Crystal & Symmetry & System & Method & Remark & Highest zone-center phonon [cm⁻¹] \\
\hline
ordered CdS$_{0.8}$Se$_{0.2}$ & R3m & at 8 GPa & Stillinger-Weber (force field) & without LO-TO splitting & 416 \\